First-principles data

## adlayer of OH on the Si termination of CoSi2(111), 1.12 nm² of surface per periodic cell
RPBE//rev-vdW-DF2 results
remark: not checked against measurements; the surface itself rearranges
mean energy of formation per adsorbate from H2O(g) and H2(g) at 13.5 per nm²: -0.65 eV

## SiH adsorbed on Ir(211), 1.09 nm² of surface per periodic cell
r2SCAN+rVV10//rev-vdW-DF2 results
remark: lies above a mixture of thinner and denser layers in rev-vdW-DF2
mean energy of formation per adsorbate from SiH4(g) and H2(g) at 12.8 per nm²: -1.76 eV

## CHC adlayer on the Si-terminated (10-11) surface of hexagonal MoSi2, 1.07 nm² of surface per periodic cell
r2SCAN+rVV10//rev-vdW-DF2 results
remark: not checked against measurements; lies above a mixture of thinner and denser layers in rev-vdW-DF2
mean energy of formation per adsorbate from CH4(g) and H2(g) at 5.6 per nm²: 3.22 eV

## CH3C adsorbed on Ru(10-11), 0.93 nm² of surface per periodic cell
optB88-vdW//rev-vdW-DF2 results
remark: a forced packing, past saturation
mean energy of formation per adsorbate from CH4(g) and H2(g) at 11.9 per nm²: 1.76 eV

## acac/Mo(111), 1.55 nm² cell, acac: acetylacetonate
optB88-vdW//rev-vdW-DF2 results
remark: not checked against measurements; lies above a mixture of thinner and denser layers in rev-vdW-DF2
average formation energy per adsorbate at a coverage of 1.3 nm⁻², relative to gas-phase CH4, H2O and H2: 2.15 eV

## layer of SiH adsorbed on the silicon-terminated (021) face of C49-TiSi2 (indexed with a < c < b), 1.36 nm² of surface per periodic cell
r2SCAN+rVV10//rev-vdW-DF2 results
remark: not checked against measurements; the surface itself rearranges
mean energy of formation per adsorbate from SiH4(g) and H2(g) at 11.1 per nm²: -0.31 eV

## atomic B adlayer on Rh(211), 1.07 nm² of surface per periodic cell
RPBE//rev-vdW-DF2 results
remark: the surface itself rearranges
mean energy of formation per adsorbate from BH3(g) and H2(g) at 23.4 per nm²: -1.26 eV